Simulation summary

According to r2SCAN, the (0001) surface of SrHgPb [P63mc] (ending in half a plane of Sr over Hg and, on the other side, ending in half a plane of Sr over Pb) has a mean surface energy of 0.70 J/m² and a mean tensile surface stress averaged over directions of 0.6 N/m.

According to r2SCAN on a learned potential's paths, V$_{\mathrm{Mg}}$ migration in magnesium orthotitanate [P4$_{1}$22] (ion charge: 2, path: the easiest) has a migration barrier of 0.82 eV.

According to r2SCAN+rVV10 with HSE06 band edges, substitutional Sn on the Bi site in half-Heusler LaPdBi (at the allowed chemical potentials that minimize its formation energy) has a formation energy with Fermi level in mid gap of -0.03 eV.

At the r2SCAN level, a palladium diphosphide(110) slab [C2/c] (terminated by a half layer of Pd, with P beneath) shows an outer atoms move out from slab middle (Pd) of -0.31 Å.

According to r2SCAN, a neutral vacancy on the S sublattice in chalcopyrite silver indium sulfide (S-rich regime) has a formation energy of 2.15 eV.

According to r2SCAN, a Ba$_{6}$NiPd(0001) slab [P$\bar{3}$1c] (terminated by a half layer of Pd, with 3 Ba beneath) has an outer atoms move out from slab middle (Pd) of -0.41 Å.

At the r2SCAN level, a random alloy of W0.5Au0.5 [Im-3m] (remark: The cell didn't keep the structure that is given, since its atoms lie 0.37 Å (rms) from their sites and it was strained by 9%, so its values are those of a distorted form) shows a mixing energy of 428.8 meV/atom, an interaction parameter of 1.715 eV per shared site, a density of 18.84 g/cm³ and a volume above Vegard's law of 1.9 %.

According to r2SCAN with HSE06 band edges, substitutional N on the C site in Sc$_{4}$C$_{3}$ [I$\bar{4}$3d] (remark: further charges may be stable) has a transition level above valence band (+1/0) of 1.01 eV and a transition level below conduction band (+1/0) of 0.00 eV.

According to r2SCAN with HSE06 band edges, a native F interstitial in zinc hexafluorostannate [R$\bar{3}$] (at the allowed chemical potentials that minimize its formation energy) has a formation energy with Fermi level at valence band top (charge +1) of 1.17 eV, a formation energy with Fermi level at valence band top (charge 0) of 2.33 eV and a formation energy with Fermi level at valence band top (charge -1) of 4.72 eV.

According to HSE06, Tl3Ni2F7 [Cmmm] has a theoretical layer band gap of 4.59 eV.

According to HSE06, a NaAgF$_{4}$(001) slab [I4/mcm] (terminated by a half layer of Ag, with 2 F beneath, from the bulk band edges) has an ionization potential of 10.35 eV.

At the r2SCAN level, a beta-tungsten(100) slab (terminated by 3 W, with W beneath) shows a work function of 4.96 eV. Measurements on W (Im-3m) find a work function of 4.52 eV (single crystal, (100) face, from Richardson plot, thermionic emission).

According to r2SCAN+rVV10, a neutral Ag vacancy in AgCr2Te4 [Fd-3m] (Ag-rich) has a unrelaxed formation energy of 0.79 eV and a change of net moment of -0.4 μB.

At the HSE06 level, a MgSnAsP(010) slab [Cc] (SnAsP-terminated, with Mg beneath, from the bulk band edges) shows an electron affinity of 3.95 eV.

According to r2SCAN, a T2-molybdenum borosilicide(110) slab (terminated by a half layer of Mo, with B beneath) has a work function of 4.28 eV.

According to r2SCAN with HSE06 band edges, Zn vacancy in wurtzite ZnS [P63mc] (remark: further charges may be stable) has a unpaired electrons (charge +2) of 0.00, a unpaired electrons (charge -1) of 1 and a unpaired electrons (charge -2) of 0.00.